HSEsol predicts that skutterudite iridium triarsenide has a theoretical smallest direct gap of 0.754 eV.